## Mg3In2Sn (Cmmm)
r2SCAN meta-GGA results
nearest-neighbour Mg–Sn distance: 3.07 angstrom
nearest-neighbour Mg–In distance: 3.11 angstrom

## orthorhombic Gd2Mo3O12
r2SCAN meta-GGA results
nearest-neighbour Mo–O distance: 1.75 angstrom
nearest-neighbour Gd–O distance: 2.26 angstrom

## monoclinic AuLa4PS2 (P2/m)
r²SCAN+rVV10 results
nearest-neighbour La–S distance: 2.93 angstrom
nearest-neighbour La–P distance: 2.98 angstrom
nearest-neighbour La–Au distance: 3.06 angstrom

## monoclinic Au3Cu2Zn4 (C2/m)
r2SCAN meta-GGA results
nearest-neighbour Au–Zn distance: 2.64 angstrom
nearest-neighbour Cu–Au distance: 2.68 angstrom
nearest-neighbour Cu–Zn distance: 2.68 angstrom